{"formula": "reaction H2* + Cl* → HCl* + H* on Si-terminated IrSi(011) (axes b < a < c) precovered with 8.9 Cl per nm²", "case": "supercell area of 1.57 nm²", "xc": "RPBE//rev-vdW-DF2", "activation energy relative to the separately adsorbed reactants [eV]": 0.75, "E_a of the reverse step, with the products adsorbed apart as the reference [eV]": 1.71}
{"formula": "reaction Co(iPr-amd)2* + O* → Co(CH3CH(CH2)NC(CH3)NCH(CH3)CH3)(iPr-amd)* + OH* on Co(0001)", "case": "iPr-amd: N,N'-diisopropylacetamidinate", "xc": "r2SCAN+rVV10//rev-vdW-DF2", "remark": "the same calculation in rev-vdW-DF2 missed its lab check; its magnetic state may differ from rev-vdW-DF2's", "activation energy relative to the separately adsorbed reactants [eV]": 0.92}
{"formula": "Al(CH3)2* + RuCl4* → Al(CH3)2Cl* + RuCl3* step on the (110) surface of RuAl with mixed Al/Ru termination", "xc": "optB88-vdW//rev-vdW-DF2", "remark": "the same calculation in rev-vdW-DF2 missed its lab check", "activation energy relative to the separately adsorbed reactants [eV]": 0.56}
{"formula": "reaction ScBr3* + Al* → ScBr2* + AlBr* on Al/Sc-terminated Al3Sc(111) precovered with 16.4 Al per nm²", "case": "supercell area of 1.16 nm²", "xc": "rev-vdW-DF2", "remark": "this method missed its lab check on clean surfaces' barriers; the surface itself rearranges; the layer rearranges into a lower form than its reference; an adsorbed state may be short-lived", "activation energy relative to the separately adsorbed reactants [eV]": 0.59}
{"formula": "the reaction ZrCp2Cl2* + Si* → ZrCp2Cl* + SiCl* on Si-terminated ZrSi2(021) (axes c < a < b)", "xc": "rev-vdW-DF2", "remark": "this method missed its lab check; the barrier may be far too high, as the path may not begin at the reactant's lowest pose", "activation energy relative to the separately adsorbed reactants [eV]": 0.76}
{"formula": "reaction PtF6* + Si* → PtF5* + SiF* on the Pt(111) surface", "xc": "optB88-vdW//rev-vdW-DF2", "remark": "the same calculation in rev-vdW-DF2 missed its lab check; the saddle is only one stage's, and another may be higher; a lower minimum lies just before the saddle; DFT didn't follow the whole path; the top lies below the separated reactants or products", "activation energy relative to the separately adsorbed reactants [eV]": -0.11}
{"formula": "Si2H6* + F* → SiH3SiH2* + HF* step on the (110) facet of tetragonal-phase MoSi2 with Mo/Si termination", "xc": "RPBE//rev-vdW-DF2", "remark": "an adsorbate has partly split", "activation energy relative to the separately adsorbed reactants [eV]": 1.12}
{"formula": "Ir(CH2CHCH2)(CO)3* + H* → Ir(CO)3* + CH3CHCH2* on Ir(211) predosed to 5.5 H per nm²", "case": "supercell area of 1.82 nm²", "xc": "rev-vdW-DF2", "remark": "this method missed its lab check on clean surfaces' barriers; an adsorbed state may be short-lived; it may split as it lands; only an estimate, as no saddle converged", "activation energy relative to the separately adsorbed reactants [eV]": 0.58}